DFT results

Mo3VSeTe7 (P3m1), As substituting for Te (site 6 of 7), 1 in 21 by CAM-B3LYP (remark: doubtful: the moment doesn't fit the electron count, so bands are partly filled on this k-mesh) → calculated widest gap near the Fermi level 0.369 eV, calculated gap between filled and empty levels 0.000 eV, net spin moment of the cell 3.5 μB, largest spin moment on one atom 1.606 μB
Cu3AlIn2Se6 (C2, No. 5) by rVV10 → mean distance from Al to its 8 nearest neighbours 2.667 Å, mean distance from In to its 8 nearest neighbours 2.803 Å
Sr2Ni4Mg5Zn (Cmmm, No. 65) by BLYP → volume 20.9 Å³/atom
Ca5Sn3H (Fmmm, No. 69), neutral H vacancy, 36-atom supercell by r2SCAN → density of states within about 0.4 eV of the Fermi level 0.444 states/eV per atom
Pb2SiGeO6 (Fm-3m, No. 225) by vdW-DF3-opt2 (remark: doubtful: the gap is so narrow that the bands may be inverted) → electron effective mass 0.21 m_e
AuSn5P4 (I4/mmm, No. 139), (100)-oriented surface, thickness t = 5.9 Å by LDA → calculated band gap 0.00 eV
Ga2AlBAs4 (Cm, No. 8), (010)-oriented surface, thickness t = 7.7 Å by r2SCAN → surface energy 0.67 J/m2
ScCr2Te4 (C2/m, No. 12), (001)-oriented surface, thickness t = 18.4 Å by TASK → density of states within about 0.2 eV of the Fermi level 0.353 states/eV per atom, spin polarisation near the Fermi level 82.79 %, largest spin moment on one atom 3.994 μB
TaVAl6 (P4/mmm) by MS1 → density of states within about 0.4 eV of the Fermi level 0.195 states/eV per atom
Ag2SiTe3 (Cmc21) by r2SCAN → volume 30.4 Å³/atom
Ca4Ag3Bi8 (P-4m2, No. 115) by BEEF-vdW → density of states within about 0.4 eV of the Fermi level 0.575 states/eV per atom
ScBiTe3, neutral Sc-on-Bi antisite in a sheet, 35-atom cell by HSE06 → height between the outermost atoms 7.170 Å, mean outward shift of the defect site's first shell of neighbours -0.179 Å, largest shift of a host atom 0.290 Å
PbO2 (Pnma, No. 62), Pb-site Cd, doped with 25% cadmium by LDA → density of states within about 0.4 eV of the Fermi level 0.820 states/eV per atom
BaRh2Zn2 (I4/mmm, No. 139), (100)-oriented surface, thickness t = 6.7 Å by vdW-DF3-opt2 → density of states within about 0.2 eV of the Fermi level 0.736 states/eV per atom
NbWS4 (P1, No. 1), neutral W antisite on the Nb site, 36-atom supercell by SG4 → density of states within about 0.4 eV of the Fermi level 0.387 states/eV per atom
AgZn2GaS2Se2 (Cm) by SevenNet-0 (machine-learned potential) → bulk modulus 54 GPa
beta-SeO2, Se-site vanadium (site 2 of 2), substituted fraction x = 1/8 by rVV10 → substitution energy -4.35 eV
211 MAX phase Ta2AlC, Ta-site In, substituted fraction x = 1/16 by PET-MAD-S 1.6 (machine-learned potential) → substitution energy 3.19 eV
NbTi2Te6 (C2/m, No. 12) by MS-PBEl → density of states within about 0.2 eV of the Fermi level 0.544 states/eV per atom
NiSn2 (Pnma) by OFR2 → density of states within about 0.4 eV of the Fermi level 0.492 states/eV per atom
Y3PtGa3 (P-1, No. 2), neutral H in an interstitial position, 28 atoms per supercell, pure elements as reference by HSE06 (remark: doubtful: it includes the strain energy of another functional's geometry) → formation energy -0.65 eV
CaNi2Ga2, (100) film, about 8 Å thick, with Eu for the outermost Ca by PBEsol → magnetic moment 0.70 μB/atom
Pd2InGa (P6_3/mmc, No. 194), In-site Cd, substituted fraction x = 1/8 by HSE06 (remark: doubtful) → substitution energy 0.48 eV
TiMo3S2Se6 (Cm, No. 8), S-site N (next to 3 Mo), substituted fraction x = 1/4 by rVV10 → substitution energy 1.75 eV